{"formula": "ZrGe₂O₆", "sg": "#15", "case": "zirconium-site lanthanum (La_Zr), 1 in 4", "xc": "GGA-PBEsol", "substitution energy [eV]": 3.02}
{"formula": "PdAgSn4", "sg": "P4/mmm", "case": "In substituting for Sn, 1 in 16", "xc": "HSE", "remark": "doubtful", "substitution energy [eV]": -0.34}
{"formula": "HfRh4Ga3", "sg": "P4/mmm", "case": "Si substituting for Ga (site 2 of 3), 1 in 12", "xc": "GGA-PBEsol", "substitution energy [eV]": 0.21}
{"formula": "PdIn", "sg": "Pm-3m", "case": "Nb substituting for In, 1 in 16", "xc": "GGA-PBEsol", "substitution energy [eV]": 1.31}
{"formula": "Pb₇Se₄Te₃", "sg": "#8", "case": "selenium-site iodine (I_Se) (site 2 of 4), 1 in 12", "xc": "r²SCAN", "remark": "doubtful: it includes the strain energy of another functional's geometry", "substitution energy [eV]": 0.68}
{"formula": "niobium diarsenide", "sg": "#12", "case": "niobium-site manganese (Mn_Nb), 1 in 16", "xc": "r²SCAN", "substitution energy [eV]": 1.99}
{"formula": "Sc2VNi9", "sg": "P4/mmm", "case": "Nb substituting for V, 1 in 4", "xc": "GGA-PBEsol", "substitution energy [eV]": -0.23}
{"formula": "L21 Co₂MnGa", "case": "manganese-site lutetium (Lu_Mn), 1 in 8", "xc": "r²SCAN", "substitution energy [eV]": 0.74}